CdTe (space group F$\bar{4}$3m), in compression along [100], other stresses relaxed by r²SCAN => length of the most stretched Cd–Te bond at 22% compressive strain 2.841 Å, length of the most stretched Cd–Te bond at 24% compressive strain 2.844 Å, length of the most stretched Cd–Te bond at 26% compressive strain 2.847 Å, length of the most stretched Cd–Te bond at 28% compressive strain 2.851 Å